Crystal & Case & Functional & Remark & C_Q(⁶⁷Zn) [MHz] & Asymmetry parameter η of the electric field gradient tensor \\
\hline
amorphous InGaZnO$_4$ with a low mass density of 5.24 g cm⁻³ & Zn atom (bonded to 3 O; to 4 O without the defect; 2.48 Å from the defect) at an O vacancy (charge 0; the missing O was bonded to 1 Ga and 3 Zn; nearest metals Ga at 1.6 Å, Zn at 1.7 Å, Zn at 2.5 Å, Zn at 2.6 Å and Zn at 3.7 Å) & r²SCAN & such values missed their lab check; a learned potential made the glass & 52.3 & 0.19 \\